LAK on r²SCAN geometries run on reduced-density amorphous InGaZnO4 (ρ = 4.75 g cm⁻³), Ga atom (bonded to 4 O; 3.83 Å from the defect) at interstitial H (charge -1; as H on metal; nearest metals In at 1.7 Å, Zn at 2.8 Å, Ga at 3.6 Å and Ga at 3.8 Å) (remark: such values missed their lab check; a learned potential made the glass; usually not the lowest form at this charge) finished: quadrupole coupling C_Q of ⁷¹Ga = -9.8 MHz